Computed values

boundary diffusion of Zn in fcc Cu along the Σ11 (113)[1-10] symmetric tilt boundary by DFT-PBEsol (remark: the same calculation in r2SCAN missed its lab check) => segregation energy referenced to the solute's lowest-energy site in bulk Cu (negative values favor segregation) -0.08 eV